First-principles data

crystal & theory & remark & hopping barrier on the upper terrace [eV] & hopping barrier along the step's foot [eV] & barrier for descending the step by a hop, from its upper edge [eV] & Ehrlich-Schwoebel barrier by a hop (descent saddle less terrace saddle) [eV] & barrier for descending the step by exchange, from its upper edge [eV] & Ehrlich-Schwoebel barrier by exchange (descent saddle less terrace saddle) [eV] \\
\hline
isolated Cu adatom at an Ge-alloyed close-packed step edge on Cu(100) (Ge in alternate edge sites) & r2SCAN+rVV10 & this method missed its lab check on barriers; the added element's arrangement is assumed & 0.628 & 0.394 & 0.791 & 0.275 & 0.306 & -0.210 \\